{"compound": "ZrN(100) + 14.3 Br/nm² (adsorbed on the bare surface)", "system": "0.84 nm² cell", "method": "r2SCAN+rVV10", "remark": "a rebuilt layer, which a real surface needn't reach; from a provisional projection; its electronic state is in doubt", "mean Br-Zr ICOHP (added Br bonded to 2 Zr) [eV]": -2.69, "mean Br-Zr bond order ICOBI (added Br bonded to 2 Zr)": 0.50}